Simulation summary

Hf<sub>3</sub>FeCo<sub>2</sub>Pt<sub>6</sub> in C2/m, #12 was studied in PBEsol (remark: doubtful: it relaxed to a cell whose proportions differ from the given one's by over 8%), where its net magnetic moment equals 0.30 μB per atom.

Within r2SCAN, NiRu in Pm-3m, #221 (fixed NiMn cell) is found to have a net magnetic moment of 0.00 μB per atom.

Within r2SCAN, LiNiBr4 in I-4 (remark: not the ground state) is found to have a net magnetic moment of 0.50 μB per atom.

Within LDA, Sc<sub>2</sub>Co<sub>3</sub>Pt in R-3m, #166 is found to have a net magnetic moment of 0.47 μB per atom.

Within r2SCAN+SOC, NaDyS<sub>2</sub> in R-3m, #166 is found to have a net magnetic moment of 1.24 μB per atom.

FeNO2F6 in Cmmm (at 6 GPa) was studied in rVV10, where its net magnetic moment equals 0.30 μB per atom.

Ni<sub>3</sub>Co<sub>2</sub>Cu in P-3m1, #164 was studied in WC, where its net magnetic moment equals 0.86 μB per atom.

VZnGa<sub>2</sub> in P4/mmm, #123 was studied in PBEsol, where its net magnetic moment equals 0.13 μB per atom.

Within r2SCAN, Mg3Mn3Se4Te2 in P3m1 (+2% biaxial strain in the (0001) plane) (remark: not the ground state) is found to have a net magnetic moment of 1.25 μB per atom.

CoNi<sub>2</sub>Ga in P4/mmm, #123 (-1% uniaxial deformation along [001]) was studied in rVV10, where its net magnetic moment equals 0.48 μB per atom.

Mn<sub>3</sub>CuN in P-4m2, #115 was studied in HSE06, where its net magnetic moment equals 0.00 μB per atom.

CoPtCu<sub>2</sub> in C2/m, #12 was studied in PBEsol, where its net magnetic moment equals 0.42 μB per atom.

Within r2SCAN+rVV10, PtNi<sub>5</sub> in P2/m, #10 is found to have a net magnetic moment of 0.72 μB per atom.

MnRu<sub>3</sub>Ga<sub>2</sub> in P-3m1, #164 (fixed MnNi<sub>3</sub>Ga<sub>2</sub> cell) was studied in WC, where its net magnetic moment equals 0.39 μB per atom.

MnTe in Cmc2<sub>1</sub>, #36 was studied in r2SCANh, where its net magnetic moment equals 0.00 μB per atom.

V2MoWO10 in P-4 was studied in LDA (remark: not the ground state), where its net magnetic moment equals 0.12 μB per atom.